crystal; system; method; remark; work function Φ [eV]
TaSSe; atomically thin sheet; GGA-PBEsol; doubtful; 5.8
Cd2AsBr; sheet, +1.6% uniaxial strain in its plane, at right angles to a shortest lattice vector; GGA-PBEsol; -; 4.7
ScCuAsCl; atomically thin sheet; r²SCAN; doubtful; 3.6
MnPSe₃; atomically thin sheet; GGA-PBEsol; not the ground state; 4.7
TiCl2; sheet; LDA; -; 4.3
SbGaSe2Te; sheet; r2SCAN+D3(BJ); -; 5.5
InNbS3; sheet, +1.5% biaxial strain in its plane; PBEsol+SOC; doubtful; 4.3
Hf₄SeS₃Te₄; atomically thin sheet, under an in-plane biaxial strain of +1%; GGA-PBEsol; doubtful; 4.7
W₂SSe₃; atomically thin sheet, under an in-plane biaxial strain of -0.5%; GGA-PBEsol; -; 5.0
NbMo₂S₅Se; atomically thin sheet; GGA-PBEsol; doubtful; 5.7
tungsten sulfide WS₂; atomically thin sheet; r²SCAN; -; 5.9
yttrium selenide Y₃Se₄; atomically thin sheet; WC; doubtful; 5.2
Sn₄SSeTe₂; atomically thin sheet, with the lattice vectors of Ge₄SSeTe₂; rev-vdW-DF2; doubtful; 4.0
iron cobalt oxide FeCoO₄; atomically thin sheet, under an in-plane biaxial strain of +3%; GGA-PBEsol; -; 7.3
CdSiS₃; atomically thin sheet; HSE; doubtful: this k-mesh is coarse for a metal; 4.8
SnSTe; atomically thin sheet, with the lattice vectors of MoSTe; PW91+SOC; doubtful; 5.5
ReSSe; atomically thin sheet; GGA-PBEsol; -; 4.3
Ga₂SeTe₂; atomically thin sheet, with the lattice vectors of Sb₂SeTe₂; LDA; doubtful; 6.0
GeBiSbSe4; sheet; GGA-PBEsol; doubtful; 5.6
platinum molybdenum telluride PtMoTe₄; atomically thin sheet; BLYP; doubtful; 4.1
niobium tin sulfide NbSnS₄; atomically thin sheet; GGA-PBEsol; -; 5.7
niobium tungsten selenide NbWSe₄; atomically thin sheet; GGA-PBE; -; 5.3
tantalum rhodium telluride TaRhTe₄; atomically thin sheet; GGA-PBEsol; -; 4.5
Ti₂STe₂Se; atomically thin sheet, under an in-plane biaxial strain of +1%; revPBE; -; 4.9
TaTiS₂Te₂; atomically thin sheet, under an in-plane biaxial strain of -2%; GGA-PBE; -; 4.5
tungsten rhenium sulfide WReS₄; atomically thin sheet; r²SCAN; -; 4.4
ZrSeTe; atomically thin sheet; GGA-PBEsol; -; 4.9
tin copper oxide SnCuO₂; atomically thin sheet, uniaxial ΔL/L0 = +1.5% along the in-plane direction orthogonal to a shortest lattice vector; GGA-PBE; doubtful; 5.2
zirconium tin sulfide Zr₃SnS₈; atomically thin sheet; AM05; -; 6.4
tantalum selenide TaSe₂; atomically thin sheet; GGA-PBE; -; 5.4
NbO2; sheet, +1.6% uniaxial strain along a shortest lattice vector, other dimensions held; GGA-PBE; doubtful: the cells may differ in a second way, such as a distortion that only some of them made, so their differences needn't come from the stated change; 7.0
GeSSe; atomically thin sheet, with the lattice vectors of TiSSe; GGA-PBE; doubtful; 5.8